With r2SCAN+rVV10, we obtain for an unsupported (100) nanosheet comprising 8 cationic layers of m-ZrO2 (P21/c) (no adsorbates) (remark: not checked against measurements) a mean bond length in cation layer 1 (counted from the surface, mean of both faces) of 2.086 Å, a mean bond length in cation layer 2 (counted from the surface, mean of both faces) of 2.139 Å, a mean bond length in cation layer 3 (counted from the surface, mean of both faces) of 2.144 Å and a mean bond length in cation layer 4 (counted from the surface, mean of both faces) of 2.143 Å.